According to GFN1-xTB (tight binding), titanium nitride (+2.4% equibiaxial strain in (111)) has an energy difference ΔE with respect to the unstrained lattice of 13.19 meV atom⁻¹ and a mean biaxial stress (tension positive) of 8.625 GPa.
According to PET-OMat-S (machine-learned potential), BaO3Pd (P6_3mc, hexagonal) (+1.2% strain applied along the [11-20] axis) has an energy difference ΔE with respect to the unstrained lattice of 0.637 meV atom⁻¹ and a uniaxial stress σ (positive in tension) of 1.057 GPa.